We ran PET-MAD-S 1.6 (machine-learned potential) on Y3Sc2InN6 in P3m1 (biaxially strained by -0.5% in the (0001) plane) and found that its energy relative to the unstrained cell is 0.788 meV/atom and its mean in-plane stress, positive in tension is -1.934 GPa.